{"formula": "cubic Ti(001) slab", "sg": "Fm3̄m, no. 225", "case": "film thickness 12.3 Å", "xc": "CHGNet 0.3.0 (machine-learned potential)", "surface energy γ [J m⁻²]": 0.81, "observed": "Ti (P63/mmc): mean surface energy 1.7 J/m²"}
{"formula": "cubic Fe(111) slab", "sg": "Fm3̄m, no. 225", "case": "film thickness 3.9 Å", "xc": "DFT (PBE)", "remark": "doubtful: it includes the strain energy of another functional's geometry", "surface energy γ [J m⁻²]": 2.55, "observed": "Fe (bcc, Im-3m): mean surface energy 2.1 J/m²"}